Within DFT (r2SCAN), NaSr2Pb2B3N6 (Fmmm) is found to have a compression modulus of 81 GPa.
Within v2-sregTM, NbTa4C5(001) (I4/m, #87) (8.9 Å thick layer) (remark: doubtful) is found to have a D(E) averaged from about 0.2 eV below to about 0.2 eV above EF of 0.293 states/eV per atom.
Within PBEsol+DMFT, CrNb4N5 (I4/m, #87) is found to have a largest persistent d-electron local moment in the paramagnet of 2.724 Bohr magnetons and a largest equal-time local magnetic moment of any d shell of 2.962 Bohr magnetons.
Within DSH, TiHfCd2O6 (R3, #146) is found to have an energy at which optical absorption first reaches 10 per micrometre of 5.679 eV, a reflectance (589 nm) of 11.64 %, a real part of the complex refractive index at 589 nm of 2.036, a 589 nm extinction coefficient of 0.000, a real part of the complex refractive index at 193 nm of 2.497 and a 193 nm extinction coefficient of 1.173.
A neutral Si vacancy (6-fold site) in Sc3Si5 (P31m) (24-atom cell) was studied in DFT (r2SCAN), where its D(E) averaged from about 0.4 eV below to about 0.4 eV above EF equals 0.335 states/eV per atom.
A film with its surfaces parallel to the (001) planes of InAu (about 13 Å thick, with tin in place of the outermost indium) was studied in DFT-PBEsol (remark: doubtful), where its D(E) averaged from about 0.2 eV below to about 0.2 eV above EF equals 0.414 states/eV per atom.
Within HISS, the (010) surface of AuBiO2 (P21/m) (10.9 Å film) (remark: doubtful: it includes the strain energy of another functional's geometry) is found to have a surface energy γ of 0.36 J/m².
Within HSE12s, the (100) surface of MgHf4N5 (I4/m) (10.6 Å film) is found to have a WF of 2.44 eV.
Within PBEsol+SOC, NbO (Pm-3m, #221) is found to have a D(E) averaged from about 0.4 eV below to about 0.4 eV above EF of 0.414 states/eV per atom.
V4N2PAs (P-6m2, #187) was studied in r²SCAN+SOC, where its D(E) averaged from about 0.2 eV below to about 0.2 eV above EF equals 0.661 states/eV per atom.
Lithium incorporated on the silver sublattice (LiAg) (site 1 of 2) in Al5Ag4 (P-1, #2) (sublattice concentration 1/16) was studied in DFT-PBEsol, where its ΔE_sub equals -0.31 eV.
Within DFT (r2SCAN), a neutral native nickel interstitial (Ni(i)) in Bi8Ni3Y4 (P-4m2, #115) (30-atom supercell) is found to have a D(E) averaged from about 0.4 eV below to about 0.4 eV above EF of 0.547 states/eV per atom.